First-principles data

Hf3TiO8 (I-42m) by PW91 (remark: doubtful: it includes the strain energy of another functional's geometry) → heat of formation -3.39 eV atom⁻¹